gas-phase reaction [Ga(SiH3)3]2 → 2 Ga(SiH3)3 | PBE0-D3(BJ) (remark: not checked against measurements) | reaction entropy at 298 K and 1 bar: 198 J/(mol K)
Rh(PF3)4 + HCl abstraction channel of the gas-phase Cl + RhH(PF3)4 reaction | ωB97X-D3(BJ) | reaction entropy at 298 K and 1 bar: 40.7 J/(mol K) | zero-point contribution to the reaction enthalpy: -4.8 kJ/mol
the gas-phase ligand exchange InH2Cl + BH3 → InH3 + BH2Cl | ωB97X-D3(BJ) | reaction entropy at 298 K and 1 bar: -0.8 J/(mol K) | zero-point contribution to the reaction enthalpy: -3.1 kJ/mol
gas-phase ligand exchange between Ga(CH3)F2 and Al(CH3)3 to form Ga(CH3)2F and Al(CH3)2F | ωB97X-D3(BJ) | reaction entropy at 298 K and 1 bar: 11.7 J/(mol K) | zero-point contribution to the reaction enthalpy: 2.1 kJ/mol
gas-phase ligand exchange between SiH2F2 and AlH3 to form SiH3F and AlH2F | ωB97X-D3(BJ) | reaction entropy at 298 K and 1 bar: 9.6 J/(mol K) | zero-point contribution to the reaction enthalpy: 3.5 kJ/mol
gas-phase ligand exchange between ScBr3 and GeH4 to form ScHBr2 and GeH3Br | ωB97X-D3(BJ) | reaction entropy at 298 K and 1 bar: 29.9 J/(mol K) | zero-point contribution to the reaction enthalpy: -3.8 kJ/mol
the gas-phase ligand exchange MoI4 + SiH3N(CH3)2 → Mo(N(CH3)2)I3 + SiH3I | ωB97X-D3(BJ) | reaction entropy at 298 K and 1 bar: 8.6 J/(mol K) | zero-point contribution to the reaction enthalpy: -1.5 kJ/mol
gas-phase abstraction Rh(cod)Cp + Br → Rh(cyclo[CH2CH2CHCHCH2CHCHCH])Cp + HBr, cod: 1,5-cyclooctadiene | ωB97X-D3(BJ) | reaction entropy at 298 K and 1 bar: 34.5 J/(mol K) | zero-point contribution to the reaction enthalpy: -21.4 kJ/mol
the gas-phase protolysis TaI5 + CH3SH → Ta(CH3S)I4 + HI | ωB97X-D3(BJ) | reaction entropy at 298 K and 1 bar: -12.0 J/(mol K) | zero-point contribution to the reaction enthalpy: -4.6 kJ/mol
gas-phase reaction MoO2Br2 + Si(NH2)(OSiH3)3 → MoO2(NH2)Br + SiBr(OSiH3)3, second reactant: a molecular model of an amino group on oxide; surface modeled: silicon oxynitride | ωB97X-D3(BJ) | reaction entropy at 298 K and 1 bar: -3.0 J/(mol K)
the gas-phase ligand exchange MgCp2 + AlCl3 → MgCpCl + AlCpCl2 | ωB97X-D3(BJ) | reaction entropy at 298 K and 1 bar: 23.9 J/(mol K) | zero-point contribution to the reaction enthalpy: 1.8 kJ/mol
gas-phase ligand exchange Al(CH3CH(CH3)O)(CH3)2 + SiCl(CH3)3 → Al(CH3CH(CH3)O)(CH3)Cl + Si(CH3)4 | ωB97X-D3(BJ) | reaction entropy at 298 K and 1 bar: -36.4 J/(mol K) | zero-point contribution to the reaction enthalpy: 4.2 kJ/mol
the gas-phase abstraction Sn(CH3)4 + NH2 → Sn(CH2)(CH3)3 + NH3 | ωB97X-D3(BJ) | reaction entropy at 298 K and 1 bar: 32.1 J/(mol K) | zero-point contribution to the reaction enthalpy: 3.6 kJ/mol
the gas-phase oxidative addition Rh(EtCp)(CO) + CH3CH2I → Rh(C2H5)(EtCp)I(CO) | ωB97X-D3(BJ) | reaction entropy at 298 K and 1 bar: -194.9 J/(mol K) | zero-point contribution to the reaction enthalpy: 8.5 kJ/mol
insertion channel of the gas-phase GeH2 + AlCl3 reaction leading to Al(GeH2Cl)Cl2 | ωB97X-D3(BJ) (remark: the bond is only partly broken in the product) | reaction entropy at 298 K and 1 bar: -146.5 J/(mol K) | zero-point contribution to the reaction enthalpy: 13.0 kJ/mol
the gas-phase protolysis SiH3N(CH3)2 + HBr → SiH3Br + HN(CH3)2 | ωB97X-D3(BJ) | reaction entropy at 298 K and 1 bar: 8.2 J/(mol K) | zero-point contribution to the reaction enthalpy: 12.8 kJ/mol
gas-phase ligand exchange MoO2(acac)2 + AlCl3 → MoO2(acac)Cl + Al(acac)Cl2, acac: acetylacetonate | ωB97X-D3(BJ) | reaction entropy at 298 K and 1 bar: 16.2 J/(mol K) | zero-point contribution to the reaction enthalpy: 1.8 kJ/mol
Sn(N(CH3)2)4 + HCOOH → Sn(N(CH3)2)3(HCOO) + HN(CH3)2 (gas phase) | ωB97X-D3(BJ) | reaction entropy at 298 K and 1 bar: 14.5 J/(mol K) | zero-point contribution to the reaction enthalpy: 4.0 kJ/mol
protolytic elimination of HCl from Pt(OH)Cl(CO)2 + H2O to form Pt(OH)2(CO)2 in the gas phase | ωB97X-D3(BJ) | reaction entropy at 298 K and 1 bar: -0.3 J/(mol K) | zero-point contribution to the reaction enthalpy: -5.4 kJ/mol
insertion channel of the gas-phase SiCl2 + Si(CH3)4 reaction leading to CH3Si(CH3)2SiCl2CH3 | ωB97X-D3(BJ) | reaction entropy at 298 K and 1 bar: -148.2 J/(mol K) | zero-point contribution to the reaction enthalpy: 6.5 kJ/mol
the gas-phase oxidative addition RhH(CO)3 + HF → RhH2F(CO)3 | ωB97X-D3(BJ) | reaction entropy at 298 K and 1 bar: -138.1 J/(mol K) | zero-point contribution to the reaction enthalpy: 7.1 kJ/mol
gas-phase reaction Hf(MeCp)2(CH3)2 + cyclo[NHSiH2NHSiH2] → Hf(NHSiH2NHSiH2CH3)(MeCp)2(CH3), second reactant: a molecular model of a silazane ring of two Si; surface modeled: silicon nitride | ωB97X-D3(BJ) (remark: a structure keeps a stray imaginary mode) | reaction entropy at 298 K and 1 bar: -175.5 J/(mol K) | zero-point contribution to the reaction enthalpy: 9.6 kJ/mol
gas-phase ligand exchange between IrF6 and In(CH3)3 to form Ir(CH3)F5 and In(CH3)2F | ωB97X-D3(BJ) | reaction entropy at 298 K and 1 bar: 23.3 J/(mol K) | zero-point contribution to the reaction enthalpy: 2.2 kJ/mol
protolytic elimination of HCl from MoCl3I + HI to form MoCl2I2 in the gas phase | ωB97X-D3(BJ) | reaction entropy at 298 K and 1 bar: -2.2 J/(mol K) | zero-point contribution to the reaction enthalpy: 2.2 kJ/mol
protolytic elimination of HCl from WH(O)Cl3 + H2 to form WH2(O)Cl2 in the gas phase | ωB97X-D3(BJ) | reaction entropy at 298 K and 1 bar: 28.2 J/(mol K) | zero-point contribution to the reaction enthalpy: 8.4 kJ/mol
metathesis reaction Ta(CH3)3Cl2(g) + SiH3N(CH3)2(g) → Ta(N(CH3)2)(CH3)3Cl(g) + SiH3Cl(g) | ωB97X-D3(BJ) | reaction entropy at 298 K and 1 bar: -10.2 J/(mol K) | zero-point contribution to the reaction enthalpy: 0.3 kJ/mol
protolytic elimination of HCl from In(CH3O)Cl2 + CH3OH to form In(CH3O)2Cl in the gas phase | ωB97X-D3(BJ) | reaction entropy at 298 K and 1 bar: -16.1 J/(mol K) | zero-point contribution to the reaction enthalpy: -11.6 kJ/mol